Simulation summary

With r²SCAN, we obtain for Ni4GeSb [Cmcm] a nearest neighbours (Ni–Ge) of 2.36 Å, a nearest neighbours (Ni–Ni) of 2.44 Å and a nearest neighbours (Ni–Sb) of 2.56 Å.

With r²SCAN, we obtain for PuNd3Pr2N6 [C2/m] a nearest neighbours (Pu–N) of 2.46 Å, a nearest neighbours (Nd–N) of 2.53 Å and a nearest neighbours (Pr–N) of 2.59 Å.

With r²SCAN, we obtain for Ga6Mg23 [Fm-3m] a nearest neighbours (Mg–Ga) of 2.70 Å and a nearest neighbours (Mg–Mg) of 2.98 Å.

Calculations on Ga4Pt2La3 [C2/m] with r²SCAN yield a nearest neighbours (Pt–Ga) of 2.62 Å, a nearest neighbours (La–Ga) of 3.04 Å and a nearest neighbours (La–Pt) of 3.05 Å.

Calculations on ordered Rb0.5K1.5O3 [R-3c] with r²SCAN yield a nearest neighbours (O–O) of 1.38 Å, a nearest neighbours (K–O) of 2.60 Å and a nearest neighbours (Rb–O) of 2.88 Å.

Calculations on CuLaBr4 [C2/c] with r2SCAN+rVV10 yield a nearest neighbours (Cu–Br) of 2.41 Å and a nearest neighbours (La–Br) of 2.96 Å.

With r²SCAN, we obtain for GaIn2Nb5 [I4/mcm] a nearest neighbours (Ga–Ga) of 2.53 Å, a nearest neighbours (Nb–Nb) of 2.53 Å, a nearest neighbours (Nb–Ga) of 2.74 Å and a nearest neighbours (Nb–In) of 2.86 Å.

With r²SCAN, we obtain for Cu2PtMg4 [R-3m] a nearest neighbours (Mg–Cu) of 2.62 Å and a nearest neighbours (Mg–Pt) of 2.72 Å.